Formula	Space group	Case	Theory	Computed smallest direct gap [eV]
rhombohedral KNCO	No. 160	-	DD-RSH-CAM	9.236
orthorhombic CBrN	No. 59	at 1.5 GPa	PBEsol+D3(BJ)	4.564
trigonal InSiS3	No. 162	+1% axial strain in the [1-100] direction	DD-r2SCANH	3.266
rhombohedral Pb3CdTe4	No. 166	biaxially strained by +2.4% in the (0001) plane	HSE12+SOC	0.569
triclinic C14H12Ag2F6N4S4	No. 2	-	r2SCAN+rVV10	1.678
tetragonal Cu2MoTe4	No. 121	-	GW (G0W0@HSE06)	1.020
monoclinic InGaAlSb3	No. 8	+3% axial strain in the [001] direction	GW (G0W0@r2SCAN)	0.977
C20H8Cl4N2	P21/c	at 1 GPa	HSE06+D3(BJ)	0.924
monoclinic MoPt2Se5Te	No. 8	-0.75% axial strain in the [010] direction	DFT-HSE06	0.507
monoclinic K2HgSe2	No. 12	-	DFT-PBEsol	1.673
orthorhombic Sc2TiO5	No. 63	+2.4% (001) biaxial strain, out-of-plane dimension fixed	DFT-PBEsol	3.136
monoclinic ScTaO4	No. 4	+4.5% shear, axes [100] and [010]	DFT-HSE06	4.699